Simulation summary

| Formula | Symmetry | Case | Method | Remark | Result |
|---|---|---|---|---|---|
| K2 Sb1 Se4 Y1 | P2/m, no. 10 | substitutional N on the Se site (next to 1 Sb and 2 Y), sublattice concentration 1/16 | r2SCAN | - | lattice constant a 7.319 Å; lattice constant b 4.164 Å; lattice constant c 7.952 Å; mean distance from the doped site to its 3 nearest neighbours 2.193 Å; change in volume per atom -0.953 % |
| Ge4 Ir3 Pt1 | Pm, no. 6 | neutral native Ge interstitial, 32-atom simulation cell, with respect to the elemental phases | BLYP | doubtful: it includes the strain energy of another functional's geometry | defect formation energy 5.43 eV |
| Al6 Ta1 Ti5 | Cmmm, no. 65 | neutral Ti monovacancy (next to 8 Al and 4 Ti), calculated in a cell of 36 atoms | v2-sregTM | - | density of states within about 0.4 eV of the Fermi level 0.788 states/eV per atom |
| In1 Zn1 Zr4 | C2/m, no. 12 | - | MACE-MPA-0 (machine-learned potential) | - | lowest optical phonon at the zone centre (negative if imaginary) 80.44 cm⁻¹ |
| Ca2 N5 W2 (001) | C2/m, no. 12 | film 17.1 angstroms in thickness | HSE06 | - | density of states within about 0.2 eV of the Fermi level 0.192 states/eV per atom |
| As3 Zr4 | I-43d, no. 220 | neutral native Zr interstitial, supercell of 28 atoms, under zirconium-rich conditions | PET-MAD-S 1.6 (machine-learned potential) | - | defect formation energy 5.08 eV |
| Bi4 Sb1 Y5 (100) | Immm, no. 71 | film 8.8 angstroms in thickness | LDA | - | density of states within about 0.2 eV of the Fermi level 0.249 states/eV per atom |
| Ba2 Br1 Cu1 I1 O2 | I4mm, no. 107 | - | r2SCAN | - | volume 24.2 Å³ per atom |
| N4 Si2 Sn1 | Cc, no. 9 | substitutional C on the N site (site 2 of 4), sublattice concentration 1/16 | PBEsol | - | net spin moment of the cell 0.999 μB; largest spin moment on one atom 0.345 μB |
| VMn2Zn | P4/mmm | (110) surface, 4.1 Å film | r2SCAN | doubtful | calculated band gap 0.00 eV |
| Ag1 Al1 Au2 Te4 | I-42m, no. 121 | neutral Au antisite on the Te site, calculated in a cell of 32 atoms | r2SCAN | - | density of states within about 0.4 eV of the Fermi level 0.509 states/eV per atom |
| Co6 Ni1 Pd1 (11-20) | P3m1, no. 156 | film 5.0 angstroms in thickness | r2SCAN | - | mean distance to the nearest neighbour 2.403 Å; distance between the film's outermost nuclei 4.336 Å; shortest distance between two atoms 2.365 Å |
| CaNiO3 | R-3c | (11-20) surface, 5.3 Å film | BEEF-vdW | doubtful: it includes the strain energy of another functional's geometry | surface energy 0.70 J/m² |
| Co1 Fe1 Ni2 (11-20) | P-3m1, no. 164 | film 3.7 angstroms in thickness | HSE06 | doubtful: the run may have ended in a false, metastable or unconverged electronic or spin state | work function 4.02 eV |
| C1 N7 Nb3 Ti5 | Cm, no. 8 | substitutional Ta on the Nb site (site 2 of 2), sublattice concentration 1/6 | PBEsol | - | density of states within about 0.4 eV of the Fermi level 0.403 states/eV per atom |
| Al8 As1 P3 Sb4 | R-3m, no. 166 | - | SCAN+rVV10 | doubtful: it includes the strain energy of another functional's geometry | energy of formation -0.14 eV per atom |